First-principles data

| formula | symmetry | case | method | remark | result |
|---|---|---|---|---|---|
| Ca2Ag4Zn3Al | P-4m2 | - | HSE06 | doubtful | density of states within about 0.4 eV of the Fermi energy 0.343 states/eV per atom |
| MnFeGe | P6̄2m | point defect V_{Ge}× (next to 6 Fe and 3 Mn), vs. pure elements, 27 atoms/cell | PET-OMat-S (machine-learned potential) | doubtful | energy of formation 1.99 eV |
| Zr₃Nb₂Sn₃ | P6₃/mcm | point defect Snᵢ×, 32-atom simulation cell | TM | - | density of states within about 0.4 eV of the Fermi energy 0.575 states/eV per atom |
| (100) SmCu₂Sn₂ surface | P4/nmm | 4.4 Å thick | PBEsol | - | electron work function 4.13 eV |
| SnGeIn₄Se₈ | R3m | point defect Sn_{In}× (6-fold site), 28-atom simulation cell | r²SCAN+D3(BJ)-ATM+SOC | - | density of states within about 0.4 eV of the Fermi energy 0.239 states/eV per atom |
| CdPbHg₆Se₈ | Pm | - | SevenNet-0+D3(BJ) (machine-learned potential) | - | volume 30.5 A^3/atom |
| (112̄0) MgZn₃Se₃Te surface | R3m | 10.3 Å thick | rMS-RPBEl | - | conduction band minimum below the vacuum level 3.36 eV |
| LiAgAl2Se4 | I-4 | neutral Ag-on-Al antisite (site 1 of 2), 32-atom cell | MS0 | - | computed largest gap near EF 2.154 eV; computed energy separation between the highest filled and lowest empty states 0.000 eV |
| NbRuCu4 | F-43m | - | HSE06 | - | Poisson's ratio (Voigt–Reuss–Hill average) 0.390 |
| ZrO2 | Pca21 | Ag substituting for Zr, 1 in 8 | PBEsol | - | total magnetization of the cell 1 μ_B; largest local magnetic moment (spin contribution) 0.328 μ_B |
| RhNiCu6 | P4/mmm | Fe substituting for Cu (next to 8 Cu and 4 Rh), 1 in 24 | r2SCAN | - | density of states within about 0.4 eV of the Fermi energy 0.671 states/eV per atom; electron spin polarization in an energy window around EF -13.81 %; total magnetization of the cell 5.24 μ_B; largest local magnetic moment (spin contribution) 3.352 μ_B |
| 1T-hafnium(IV) telluride | - | - | r²SCAN+D3(BJ) | - | volume 30.8 A^3/atom |
| Bi5SbTe9 | P3m1 | Zr substituting for Bi (site 4 of 5), 1 in 15 | r²SCAN+D3(BJ) | - | cell parameter a 4.371 Å; c-axis lattice parameter 31.22 Å; average distance from the impurity site to the 6 nearest atoms 2.962 Å; volumetric strain based on volume per atom -0.617 % |
| Sc2Te3 | C2/c | (010) surface, 18.3 Å film | r2SCAN | - | valence band maximum below the vacuum level 5.10 eV |
| 8H-carborundum | P6₃mc | point defect Mn_{Si} (site 2 of 4), doped with 3.12% manganese | r2SCAN | - | total magnetization of the cell 3 μ_B; largest local magnetic moment (spin contribution) 2.820 μ_B |
| diantimony trisulfide | P2₁/m | nanosheet, 2-layer slab | r²SCAN+D3(BJ) | - | valence band maximum below the vacuum level 5.23 eV |
| NbFe₄B₂ | - | (100)-oriented film, thickness: approx. 8 Å, indexing: ordered cell | PBEsol+DMFT | - | maximum long-time d-shell magnetic moment in the paramagnetic phase 1.955 μ_B; largest instantaneous d-electron local moment 2.426 μ_B |
| Cs₅F₄Cl | C2/m | - | HISS | - | computed electronic band gap 7.14 eV |
| Pd₅SnSi | P4/mmm | point defect V_{Sn}×, 28-atom simulation cell | r2SCAN | - | average outward breathing displacement of the defect's nearest neighbours -0.018 Å; largest displacement magnitude among host-lattice atoms 0.066 Å |
| (100) WPt₅ surface | Cmmm | 3.9 Å thick | HISS | - | computed electronic band gap 0.00 eV |
| TiNbWAl₅ | P4/mmm | - | OFR2 | - | density of states within about 0.4 eV of the Fermi energy 0.561 states/eV per atom |
| Al2Te5 | C2/m | sheet, 3 layers | vdW-DF3-opt1 | - | valence band maximum below the vacuum level 4.92 eV |
| Mn2Ga2AlIn | Amm2 | - | r2SCAN | - | net spin moment 0.78 Bohr magnetons per atom |
| (100) Pb₂Sn₂S₃Te surface | P1̄ | 6.9 Å thick | HSE06 | doubtful: the cells may differ in a second way, such as a distortion that only some of them made, so their differences needn't come from the stated change | computed smallest valence-to-conduction band gap at the same k-point 0.266 eV |
| MgNi₂In₄ | R3̄m | - | LDA | - | density of states within about 0.2 eV of the Fermi energy 0.466 states/eV per atom |
| InAl₂NAs₂ | - | (112̄0)-oriented film, thickness ≈ 8 Å, indices referred to the ordered cell, P substituted for the outermost As | LDA | - | computed smallest valence-to-conduction band gap at the same k-point 0.866 eV |
| RbVSe₂ | Fddd | point defect Vac_{Rb}×, vs. pure elements, 32 atoms/cell | r2SCAN | doubtful | energy of formation 2.19 eV |
| Ta₅Nb | R3̄m | - | MACE-MPA-0 (machine-learned potential) | - | volume 18.8 A^3/atom |
| BaSbO₃ | R3̄ | - | HSE06 | - | crystallographic density Dx 6.733 g/cc; average nearest-neighbor distance 2.192 Å; cell parameter a 5.992 Å; c-axis lattice parameter 14.61 Å; average nearest-neighbor distance around Sb (CN = 6) 2.123 Å |
| MgBi₂F₁₂ | P1̄ | - | HSE06+D3 | - | cell parameter a 5.164 Å; b-axis lattice constant 5.499 Å; c-axis lattice parameter 9.024 Å; crystallographic density Dx 5.119 g/cc; average nearest-neighbor distance 1.977 Å; mean interlayer spacing ⟨d⟩ 8.600 Å |
| Cu₂CdSiS₄ | Pmn2₁ | point defect Rh_{Cd}, on 1 of 4 sublattice sites | HSE06 | - | computed energy separation between the highest filled and lowest empty states 0.927 eV; total magnetization of the cell 1 μ_B; largest local magnetic moment (spin contribution) 0.704 μ_B |
| MnFeRh4Al2 | P4/mmm | Co substituting for Mn, 1 in 4 | LDA | doubtful: it includes the strain energy of another functional's geometry | substitutional energy 0.65 eV |